film of trigonal Co₂AlSi₂(112̄0) on cubic La₂O₃(110) by r2SCAN+rVV10 -> shortest distance across the interface 1.70 angstrom, interfacial dipole shift 2.81 eV
film of tetragonal CsN₃(100) on cubic Si(111) by r2SCAN+rVV10 -> shortest distance across the interface 1.87 angstrom
film of tetragonal Hf₂Ge(101) on cubic GaP(110) by r2SCAN+rVV10 -> shortest distance across the interface 2.43 angstrom, interfacial dipole shift -1.14 eV
P-6m2 MoP(10-10) on P42/mnm CoF2(100), fit 4 by r2SCAN+rVV10 -> shortest distance across the interface 2.36 angstrom, interfacial dipole shift -0.922 eV
film of trigonal BaMg₂Bi₂(0001) on cubic Si(111) by r2SCAN+rVV10 -> shortest distance across the interface 2.50 angstrom
R-3 CaPtF6(11-20) on Fd-3m Si(100) by r2SCAN+rVV10 -> shortest distance across the interface 1.58 angstrom, interfacial dipole shift 1.96 eV
film of tetragonal Na₃PaF₈(112) on cubic Si(111), lattice match 2 by r2SCAN+rVV10 -> shortest distance across the interface 1.72 angstrom
Fm-3m TiN(100) on P4/nmm AcOBr(001) by r2SCAN+rVV10 -> shortest distance across the interface 2.92 angstrom, interfacial dipole shift 0.138 eV
film of cubic C(110) on orthorhombic Sc₂S₃(001) by r2SCAN+rVV10 -> shortest distance across the interface 1.96 angstrom
I4/mmm In(101) on R-3 La4Ti3O12(0001) by r2SCAN+rVV10 -> shortest distance across the interface 2.68 angstrom, interfacial dipole shift 1.75 eV
film of orthorhombic Cr₃C₂(001) on cubic GaP(110), lattice match 2 by r2SCAN+rVV10 -> shortest distance across the interface 2.26 angstrom, interfacial dipole shift 0.273 eV
film of orthorhombic CaAg(111) on rhombohedral InGaZnO₄(112̄0) by r2SCAN+rVV10 -> shortest distance across the interface 2.14 angstrom, interfacial dipole shift -0.855 eV